crystal  symmetry  functional  distance to the next valence band [eV]
CsRbSeS  P3m1  r2SCAN+rVV10  0.00